Calculated properties

At the r2SCAN meta-GGA level, AuGaHf3 (space group Pmn21, #31) shows a shear modulus of 61 GPa and a Young's modulus of 159 GPa.
At the r2SCAN meta-GGA level, Ni3RhTe8 (space group R-3, #148) shows a shear modulus of 48 GPa and a Young's modulus of 116 GPa.
According to r2SCAN+rVV10, Al2MgNaSbTe3 (space group Cm, #8) has a shear modulus of 11 GPa and a Young's modulus of 31 GPa.
At the r2SCAN+rVV10 level, Ba3Bi2Se6 (space group C2/m, #12) shows a shear modulus of 17 GPa and a Young's modulus of 46 GPa.